| Formula | Space group | System | Method | Magnetic moment per atom [Bohr magnetons per atom] |
|---|---|---|---|---|
| Er6In2N | Fm-3m | constrained to the La6In2N lattice | GGA-PBEsol | 1.66 |
| Mo10Fe4Al | Amm2 | - | GGA-PBE | 0.21 |
| Mn6NiBi2 | P-62m | -3% biaxial strain parallel to (10-10), zero out-of-plane strain | HSE | 0.05 |
| C14H24N2NiO15P4 | C2/c | 2 GPa | rVV10 | 0.03 |